Simulation summary

Task: estimate the r2SCAN result for Cu3LaO4 in Pm-3n.
Answer: density 6.87 g/cm³, energy above competing phases 59 meV/atom, cohesive energy 4.95 eV/atom and states at Fermi level 0.38 per eV per atom